At the PBE+U level, NaNiCrF₆ (No. 102) shows a formation energy of -2.8 eV/atom. At the DFT (PBE) level, Tm₃Mn₂C₆ (No. 176) shows a formation energy of -0.3 eV/atom.